First-principles data

1. HfMoSb4 (Cm): r²SCAN magnetization M 0.00 Bohr magnetons per atom